Calculated properties

Crystal & System & Method & Ge(central)–N(leaving) bond length [Å] & Ge–O distance to the incoming group [Å] & Angle of the new bond relative to the bond to the leaving group [degrees] \\
\hline
third intermediate in the aqueous cleavage of the Ge-N bond of GeF3-NH2 (a cluster model of the oxidised surface of a nitride of Ge) by HF2⁻ & 3 further explicit waters, etchant at 1 mol/L, associative path; at this point: adduct & B3LYP-D4/C-PCM & 1.942 & 1.773 & 120 \\
fifth intermediate in the aqueous cleavage of the Ge-N bond of GeF3-NHGe(OH)3 (a cluster model of the oxidised surface of a nitride of Ge) by HF2⁻ & 3 further explicit waters, etchant at 1 mol/L, associative path; at this point: adduct & B3LYP-D4/C-PCM & 2.059 & 1.897 & 90 \\